HSE06 gives O on As's site next to interstitial H in zinc-blende AlAs (space group F-43m) (in its lowest form at each charge) (remark: not checked against measurements) a relaxation volume (charge +2, Fermi level at the valence band top) of 3.7 Å³, a relaxation volume (charge +2, Fermi level at the conduction band bottom) of -2.9 Å³, a slope of the formation energy with tensile biaxial strain in the (001) plane (charge +2, Fermi level at the valence band top, minimum over orientations) of -54 meV/%, a slope of the formation energy with tensile biaxial strain in the (001) plane (charge +2, Fermi level at the valence band top, maximum over orientations) of 53 meV/%, a slope of the formation energy with tensile strain under uniaxial stress along [110] (charge +2, Fermi level at the valence band top, minimum over orientations) of -28 meV/% and a slope of the formation energy with tensile strain under uniaxial stress along [110] (charge +2, Fermi level at the valence band top, maximum over orientations) of 70 meV/%.